Calculated properties

When the gas-phase reaction [Sn(NH2)2]2 → 2 Sn(NH2)2 is calculated with a collision-limit estimate on CCSD(T)//PBE0-D3(BJ) (remark: not checked against measurements), the log10 of an upper bound on the high-pressure rate constant in s⁻¹ (200 °C) is 3.9, the log10 of an upper bound on the high-pressure rate constant in s⁻¹ (300 °C) is 6.7 and the log10 of an upper bound on the high-pressure rate constant in s⁻¹ (400 °C) is 8.6.